{"compound": "Sc3Au2Si4", "space_group": "C2/m, monoclinic", "method": "r2SCAN meta-GGA", "mean distance from the Au site to its 3 nearest neighbours [Å]": 2.424}